DFT results

At the DFT-r2SCAN level, the (013) surface of Mn2Pd7Au3 (space group Fmmm) shows a surface energy of 1.33 J/m². At the DFT-r2SCAN level, the (311) surface of C15 HfW2 (space group Fd-3m) (remark: on (311), O next to Hf, H to Hf and W) shows a barrier to splitting adsorbed H2O in r2SCAN of 0.25 eV, an energy of H2O's fragments side by side in r2SCAN of -2.67 eV and a transition-state energy for splitting H2O in r2SCAN of -0.874 eV. At the DFT-r2SCAN level, In2AlN3(0 1 0) surface (space group Cmc21, #36) shows a surface energy of 1.72 J/m². At the r²SCAN+rVV10 level, In24WAs7Te24 (space group Cm) shows a shear modulus of 17 GPa and a Young's modulus of 42 GPa.